DFT results

PBEsol run on ScAgZnAl (space group #216) finished: cell volume per atom = 16.6 Å³/atom